Relaxed structures from a DFT study of Be on Al's site at the As core of the perfect 60° dislocation in AlAs (F-43m)

They can include metastable forms and reference structures, such as a clean host or a free molecule. Learned potentials proposed many of the starting structures, and made any amorphous part.

The defect in the dipole's cell (Al287As288Be, net moment 1 μB), relaxed in r2SCAN:
576
Lattice="18.933 -19.7561 -0.9002 22.6942 19.7561 0.4501 0 0 16.0645" pbc="T T T"
As 24.821 -0.434 -0.266
As 23.019 -3.707 -0.013
Al 18.321 -2.876 -0.024
Al 25.328 -2.868 -0.011
As 11.214 -1.033 -0.014
As 20.88 -6.991 0.149
Al 23.188 -6.171 0.122
As 16.083 -3.746 0.072
As 20.666 -16.873 0.209
Al 23.039 -16.036 0.206
As 23.204 -13.567 0.23
Al 25.562 -12.771 0.242
As 25.619 -10.278 0.215
Al 20.938 -9.454 0.213
As 27.972 -6.919 0.18
Al 16.254 -6.19 0.22
Al 30.309 -5.993 0.239
As 30.357 -3.425 0.151
Al 16.138 -16.052 0.269
As 16.289 -13.596 0.328
Al 18.593 -12.747 0.263
As 18.632 -10.289 0.264
Al 27.962 -9.44 0.25
Al 14.066 -9.483 0.388
As 13.999 -7.06 0.397
Be 11.571 -3.213 0.442
Al 32.901 -2.763 0.449
As 11.781 -10.309 0.514
Al 9.456 -6.374 0.624
As 40.483 -0.437 0.61
Al 35.976 0.434 0.646
As 7.138 -7.069 0.731
As 9.545 -4.004 0.733
As 33.582 -0.366 0.707
As 36.525 2.853 0.784
Al 5.173 -2.854 0.883
Al 34.49 7.038 0.902
Al 32.189 3.943 0.952
As 32.17 6.342 1.006
As 5.749 -0.428 1.067
Al 1.226 0.447 1.051
Al 8.168 0.358 1.082
As 8.853 2.766 1.131
As 29.926 3.111 1.067
Al 29.845 10.278 1.108
As 11.328 6.026 1.238
Al 27.581 7.078 1.176
As 13.673 9.459 1.243
As 27.542 9.499 1.201
Al 11.355 3.49 1.277
As 25.327 6.185 1.297
Al 13.665 6.939 1.302
As 20.682 9.449 1.329
Al 16.021 10.279 1.309
Al 22.99 10.291 1.299
As 23.048 12.75 1.33
As 16.09 12.766 1.312
Al 25.355 13.607 1.286
As 16.251 2.846 1.433
Al 25.457 3.741 1.358
As 18.411 6.156 1.368
Al 20.721 6.986 1.358
Al 18.451 13.569 1.351
As 18.659 16.034 1.411
As 25.54 16.063 1.369
Al 21.038 16.885 1.415
As 14.417 -0.519 1.546
As 23.216 2.858 1.459
Al 18.561 3.689 1.456
Al 16.662 0.393 1.634
As 21.357 -0.439 1.719
As 28.265 -0.368 1.73
Al 23.62 0.421 1.703
As 19.512 -3.713 2.006
As 26.619 -3.655 2.04
Al 14.858 -2.938 2.039
Al 21.791 -2.879 1.966
Al 30.255 0.917 2.006
As 24.401 -6.976 2.145
Al 19.698 -6.169 2.149
Al 28.964 -2.765 2.091
Al 19.553 -16.034 2.226
Al 22.053 -12.741 2.24
As 22.106 -10.272 2.224
Al 24.435 -9.455 2.215
As 17.418 -7.011 2.227
Al 26.727 -6.136 2.167
As 17.221 -16.902 2.264
As 19.725 -13.574 2.265
Al 15.191 -12.74 2.35
As 29.123 -10.318 2.276
Al 17.488 -9.459 2.278
As 31.482 -6.886 2.275
As 12.657 -3.819 2.293
As 15.202 -10.302 2.381
Al 12.85 -6.225 2.41
Al 33.866 -6.136 2.415
Al 10.632 -9.537 2.543
As 34.036 -3.655 2.464
Al 36.475 -2.867 2.524
As 10.604 -7.14 2.604
As 37.032 -0.443 2.643
Al 39.408 0.423 2.627
Al 8.487 -3.142 2.743
Al 6.055 -6.218 2.758
Al 32.659 0.693 2.755
Al 35.521 3.782 2.811
As 6.158 -3.783 2.859
As 33.228 3.061 2.933
As 35.593 6.207 2.891
As 9.062 -0.756 3.042
Al 31.032 7.105 3.035
As 2.309 -0.41 3.05
Al 4.692 0.441 3.084
As 5.246 2.874 3.11
Al 7.677 3.633 3.141
Al 28.776 3.903 3.104
As 30.997 9.51 3.096
As 7.787 6.125 3.156
As 28.739 6.311 3.166
Al 10.158 6.912 3.229
Al 12.509 10.337 3.233
Al 26.414 10.315 3.224
As 12.67 2.742 3.302
As 14.887 6.138 3.329
Al 24.174 7.01 3.311
As 17.195 9.45 3.325
As 24.127 9.461 3.298
Al 19.526 10.273 3.338
As 26.444 12.753 3.278
Al 21.926 13.581 3.348
As 26.608 2.904 3.369
Al 14.997 3.652 3.404
As 21.891 6.161 3.369
Al 17.218 6.973 3.366
As 19.595 12.74 3.356
As 22.136 16.041 3.414
Al 24.476 16.915 3.391
Al 13.164 0.28 3.467
As 19.767 2.86 3.487
Al 22.047 3.704 3.455
As 17.88 -0.439 3.688
Al 20.15 0.412 3.688
Al 27.046 0.493 3.693
As 24.821 -0.434 3.751
As 23.019 -3.706 4.003
Al 18.307 -2.877 3.985
Al 25.327 -2.868 4.006
Al 23.188 -6.171 4.139
As 16.062 -3.745 4.07
As 20.668 -16.873 4.225
Al 23.041 -16.038 4.222
As 23.205 -13.568 4.247
As 25.62 -10.279 4.232
Al 20.938 -9.454 4.23
As 20.88 -6.99 4.165
As 27.971 -6.918 4.197
Al 16.255 -6.187 4.233
As 30.356 -3.425 4.167
Al 16.138 -16.052 4.285
As 16.29 -13.596 4.344
Al 25.564 -12.773 4.26
Al 18.593 -12.747 4.28
As 18.632 -10.288 4.281
Al 27.961 -9.44 4.268
Al 30.309 -5.992 4.256
As 11.146 -0.647 4.348
Al 14.064 -9.479 4.399
As 13.996 -7.052 4.399
Al 11.641 -3.042 4.38
As 11.781 -10.308 4.53
Al 32.901 -2.762 4.465
Al 9.464 -6.376 4.631
As 40.487 -0.436 4.626
As 7.142 -7.062 4.745
As 33.581 -0.365 4.724
Al 35.975 0.434 4.662
As 9.455 -3.991 4.753
As 36.525 2.853 4.801
Al 5.184 -2.847 4.889
Al 34.49 7.039 4.919
Al 8.232 0.326 5.046
Al 32.189 3.944 4.968
As 32.171 6.342 5.022
As 5.779 -0.435 5.082
Al 1.232 0.446 5.066
As 8.866 2.754 5.14
As 29.926 3.112 5.084
Al 29.846 10.283 5.123
Al 27.582 7.08 5.192
As 27.543 9.502 5.216
Al 11.362 3.47 5.275
As 11.333 6.017 5.251
As 25.327 6.187 5.314
Al 13.664 6.939 5.317
As 13.674 9.46 5.259
As 20.684 9.45 5.345
Al 16.022 10.279 5.326
Al 22.991 10.292 5.314
As 16.091 12.766 5.328
As 23.05 12.751 5.345
Al 25.358 13.609 5.301
As 16.251 2.849 5.448
Al 25.457 3.742 5.374
As 18.412 6.157 5.385
Al 20.722 6.987 5.374
Al 18.452 13.57 5.367
As 18.66 16.035 5.427
As 25.55 16.063 5.38
Al 21.039 16.886 5.431
As 23.216 2.859 5.475
Al 18.56 3.69 5.473
As 14.423 -0.52 5.566
As 21.355 -0.438 5.735
As 28.265 -0.367 5.746
Al 16.664 0.397 5.655
Al 23.618 0.421 5.719
As 19.504 -3.712 6.017
Al 21.786 -2.879 5.98
Al 30.255 0.918 6.024
As 26.618 -3.654 6.057
Al 14.91 -2.921 6.072
Al 28.963 -2.765 6.108
Al 19.553 -16.034 6.241
As 22.106 -10.272 6.24
Al 24.435 -9.456 6.231
As 17.416 -7.009 6.241
As 24.4 -6.976 6.162
Al 19.697 -6.167 6.165
Al 26.727 -6.136 6.183
As 17.222 -16.901 6.281
As 19.725 -13.574 6.281
Al 22.053 -12.741 6.255
As 29.124 -10.323 6.292
Al 17.487 -9.458 6.293
As 31.482 -6.887 6.291
Al 15.191 -12.738 6.364
As 15.201 -10.299 6.394
Al 12.862 -6.263 6.43
Al 33.866 -6.137 6.431
As 12.729 -3.845 6.41
As 34.036 -3.655 6.48
Al 36.475 -2.867 6.54
Al 10.632 -9.534 6.557
As 10.602 -7.132 6.619
Al 39.41 0.423 6.642
As 37.033 -0.443 6.659
Al 6.055 -6.218 6.775
Al 8.454 -3.111 6.798
Al 32.659 0.693 6.771
Al 35.521 3.782 6.828
As 6.139 -3.784 6.881
As 33.228 3.061 6.949
As 35.593 6.208 6.907
As 9.029 -0.736 7.092
As 2.317 -0.411 7.065
Al 4.704 0.434 7.09
As 5.249 2.868 7.124
Al 7.682 3.621 7.148
Al 28.776 3.905 7.12
Al 31.032 7.107 7.051
As 30.997 9.513 7.111
As 7.79 6.116 7.17
As 28.74 6.313 7.182
Al 10.161 6.905 7.241
Al 12.508 10.336 7.249
Al 26.414 10.315 7.24
As 12.666 2.736 7.314
As 14.885 6.135 7.345
Al 24.174 7.011 7.327
As 17.195 9.449 7.341
As 24.127 9.461 7.315
As 26.443 12.753 7.294
As 26.608 2.905 7.385
Al 14.992 3.648 7.418
As 21.891 6.161 7.386
Al 17.216 6.971 7.381
Al 19.526 10.273 7.354
As 19.596 12.74 7.372
Al 21.927 13.582 7.363
As 22.14 16.041 7.428
Al 24.482 16.915 7.403
Al 13.137 0.272 7.474
As 19.766 2.861 7.504
Al 22.047 3.704 7.471
As 17.882 -0.439 7.707
Al 20.151 0.414 7.707
Al 27.045 0.493 7.709
As 24.819 -0.434 7.766
As 23.014 -3.706 8.019
Al 18.322 -2.874 8.009
Al 25.324 -2.867 8.021
As 16.081 -3.744 8.106
As 20.669 -16.875 8.24
Al 23.042 -16.041 8.234
As 25.621 -10.282 8.247
Al 20.936 -9.453 8.246
As 20.877 -6.989 8.181
As 27.972 -6.92 8.213
Al 23.186 -6.17 8.154
As 30.357 -3.426 8.183
Al 16.138 -16.05 8.301
As 23.206 -13.57 8.261
Al 25.565 -12.777 8.272
Al 18.592 -12.745 8.296
As 18.63 -10.286 8.297
Al 27.962 -9.443 8.283
Al 16.261 -6.188 8.252
Al 30.309 -5.993 8.272
As 16.288 -13.594 8.36
Al 14.068 -9.487 8.419
As 14.005 -7.06 8.425
As 11.118 -0.637 8.382
As 11.78 -10.305 8.545
Al 11.624 -3.018 8.451
Al 32.901 -2.763 8.481
As 40.488 -0.437 8.64
Al 9.462 -6.381 8.653
As 33.582 -0.366 8.739
Al 35.976 0.434 8.678
As 7.141 -7.063 8.762
As 9.449 -3.996 8.776
As 36.525 2.853 8.816
Al 5.172 -2.846 8.913
Al 34.489 7.04 8.934
Al 32.189 3.945 8.984
As 32.17 6.343 9.038
As 5.765 -0.433 9.108
Al 8.21 0.332 9.099
Al 1.233 0.445 9.077
As 29.926 3.112 9.099
Al 29.845 10.281 9.14
As 8.861 2.755 9.163
Al 27.582 7.08 9.208
As 27.542 9.502 9.233
Al 11.359 3.464 9.288
As 11.332 6.012 9.267
As 25.327 6.187 9.33
Al 13.663 6.937 9.332
As 13.673 9.458 9.275
Al 16.021 10.278 9.341
Al 22.99 10.291 9.331
As 16.09 12.765 9.344
Al 25.356 13.608 9.318
Al 25.457 3.742 9.391
As 18.411 6.155 9.401
Al 20.721 6.986 9.39
As 20.682 9.449 9.361
As 23.049 12.75 9.362
Al 18.452 13.569 9.383
As 18.661 16.034 9.443
As 25.542 16.062 9.399
Al 21.041 16.885 9.445
As 16.247 2.845 9.464
As 23.215 2.859 9.492
Al 18.557 3.688 9.49
As 14.411 -0.525 9.583
Al 16.655 0.392 9.671
Al 23.618 0.421 9.736
As 21.355 -0.438 9.752
As 28.265 -0.367 9.762
As 19.506 -3.711 10.044
Al 21.788 -2.879 10
Al 30.256 0.917 10.037
As 26.618 -3.655 10.071
Al 14.908 -2.919 10.101
Al 28.963 -2.765 10.123
Al 24.435 -9.456 10.245
As 24.4 -6.977 10.176
Al 19.698 -6.167 10.183
Al 26.727 -6.136 10.198
As 17.222 -16.902 10.295
Al 19.554 -16.035 10.255
As 19.725 -13.574 10.296
Al 22.053 -12.741 10.269
As 22.106 -10.272 10.254
As 29.124 -10.325 10.308
Al 17.487 -9.457 10.311
As 17.416 -7.006 10.264
As 31.482 -6.888 10.307
Al 15.191 -12.737 10.383
As 15.201 -10.298 10.416
Al 33.866 -6.138 10.447
Al 12.862 -6.268 10.453
As 12.73 -3.851 10.451
As 34.036 -3.656 10.496
Al 10.632 -9.536 10.574
As 10.602 -7.135 10.638
Al 36.476 -2.868 10.555
As 37.033 -0.443 10.674
Al 39.41 0.422 10.657
Al 6.054 -6.221 10.794
Al 8.45 -3.116 10.825
Al 32.659 0.693 10.786
Al 35.521 3.782 10.843
As 6.135 -3.786 10.899
As 35.593 6.208 10.922
As 33.228 3.062 10.964
As 9.029 -0.744 11.136
As 2.305 -0.411 11.083
Al 4.686 0.438 11.108
As 5.244 2.87 11.141
Al 28.776 3.904 11.136
Al 31.032 7.105 11.067
As 30.997 9.512 11.128
Al 7.676 3.624 11.166
As 7.788 6.118 11.188
As 28.74 6.312 11.199
As 12.661 2.732 11.333
Al 10.16 6.902 11.255
Al 24.173 7.01 11.343
As 24.126 9.46 11.331
Al 12.508 10.334 11.265
Al 26.413 10.314 11.257
As 26.442 12.751 11.31
As 26.608 2.905 11.4
Al 14.989 3.645 11.435
As 14.883 6.132 11.361
As 21.889 6.16 11.402
Al 17.215 6.969 11.397
As 17.193 9.448 11.357
Al 19.524 10.271 11.37
As 19.594 12.739 11.387
Al 21.925 13.58 11.379
As 22.136 16.04 11.445
Al 24.476 16.914 11.422
Al 13.145 0.273 11.505
As 19.764 2.859 11.52
Al 22.045 3.703 11.488
As 17.878 -0.44 11.722
Al 20.149 0.412 11.723
Al 27.046 0.493 11.725
As 24.821 -0.434 11.782
As 23.02 -3.707 12.035
Al 18.311 -2.875 12.033
Al 25.328 -2.868 12.037
As 16.064 -3.737 12.142
Al 23.039 -16.037 12.25
As 20.88 -6.991 12.198
As 27.972 -6.92 12.228
Al 23.188 -6.171 12.17
As 30.357 -3.426 12.199
As 20.667 -16.873 12.257
Al 16.138 -16.052 12.316
As 23.204 -13.567 12.277
Al 25.563 -12.773 12.287
Al 18.593 -12.747 12.311
As 18.632 -10.289 12.312
As 25.62 -10.279 12.262
Al 20.938 -9.454 12.261
Al 27.962 -9.441 12.297
Al 16.255 -6.183 12.272
Al 30.309 -5.993 12.287
As 16.29 -13.596 12.376
Al 14.065 -9.48 12.44
As 11.131 -0.667 12.402
As 13.998 -7.052 12.453
Al 11.638 -3.053 12.515
Al 32.901 -2.763 12.496
As 11.781 -10.308 12.561
Al 9.463 -6.386 12.678
As 40.484 -0.437 12.657
Al 35.976 0.434 12.693
As 7.14 -7.067 12.779
As 9.445 -4.002 12.797
As 33.581 -0.366 12.755
As 36.525 2.853 12.832
Al 5.172 -2.85 12.933
Al 32.189 3.944 13
Al 34.49 7.039 12.95
As 5.746 -0.431 13.124
Al 8.183 0.329 13.12
Al 1.226 0.447 13.096
As 29.926 3.112 13.116
As 32.171 6.343 13.054
As 8.85 2.748 13.182
Al 27.581 7.079 13.224
As 27.541 9.5 13.249
Al 29.845 10.279 13.157
Al 11.346 3.459 13.301
As 11.329 6.008 13.284
As 25.327 6.186 13.346
Al 13.661 6.934 13.348
As 13.672 9.455 13.291
Al 22.989 10.29 13.347
Al 25.354 13.606 13.334
Al 25.457 3.741 13.406
As 18.409 6.154 13.417
Al 20.72 6.985 13.407
As 20.681 9.448 13.377
Al 16.02 10.276 13.358
As 23.047 12.749 13.377
As 16.089 12.764 13.36
Al 18.451 13.568 13.399
As 25.54 16.061 13.417
As 16.245 2.844 13.481
As 23.216 2.858 13.507
Al 18.556 3.687 13.507
As 18.659 16.033 13.459
Al 21.038 16.885 13.463
As 14.409 -0.516 13.615
Al 16.659 0.39 13.689
As 21.357 -0.439 13.767
As 28.266 -0.367 13.778
Al 23.62 0.421 13.751
Al 21.792 -2.879 14.014
As 19.513 -3.713 14.055
As 26.619 -3.655 14.088
Al 14.857 -2.929 14.138
Al 28.964 -2.765 14.139
Al 30.256 0.918 14.055
As 24.401 -6.976 14.193
Al 19.698 -6.17 14.198
Al 26.728 -6.136 14.214
As 17.221 -16.902 14.312
Al 19.553 -16.034 14.273
As 19.725 -13.574 14.312
Al 22.053 -12.741 14.286
As 22.106 -10.272 14.271
As 29.123 -10.322 14.323
Al 17.488 -9.459 14.326
Al 24.435 -9.455 14.262
As 17.418 -7.01 14.277
As 31.482 -6.888 14.323
Al 15.192 -12.74 14.398
As 15.203 -10.302 14.431
Al 12.851 -6.234 14.479
Al 33.866 -6.137 14.463
As 34.035 -3.655 14.512
Al 10.632 -9.538 14.59
As 12.675 -3.818 14.568
Al 36.475 -2.867 14.572
As 10.603 -7.141 14.659
As 37.032 -0.443 14.691
Al 39.408 0.423 14.675
Al 6.048 -6.23 14.811
Al 32.659 0.693 14.803
As 6.13 -3.797 14.918
Al 8.452 -3.164 14.868
Al 35.521 3.782 14.859
As 35.593 6.207 14.939
As 33.228 3.061 14.981
As 2.3 -0.41 15.101
Al 4.677 0.446 15.123
Al 31.032 7.104 15.084
As 30.997 9.51 15.144
As 8.976 -0.765 15.16
As 5.242 2.876 15.158
Al 7.673 3.633 15.181
Al 28.776 3.904 15.152
As 7.786 6.124 15.203
As 28.739 6.311 15.215
Al 10.157 6.907 15.269
As 24.125 9.458 15.347
Al 12.508 10.335 15.28
Al 26.411 10.311 15.273
As 26.437 12.747 15.326
As 12.64 2.742 15.365
As 26.608 2.904 15.417
As 14.879 6.128 15.378
As 21.89 6.16 15.418
Al 17.213 6.967 15.414
Al 24.173 7.009 15.359
As 17.192 9.446 15.373
Al 19.524 10.27 15.386
As 19.594 12.738 15.404
Al 21.925 13.58 15.396
Al 24.475 16.914 15.439
Al 13.17 0.318 15.547
As 19.767 2.86 15.535
Al 14.991 3.641 15.456
Al 22.047 3.704 15.503
As 22.134 16.04 15.462
As 17.886 -0.44 15.737
Al 20.154 0.413 15.738
Al 27.046 0.492 15.741
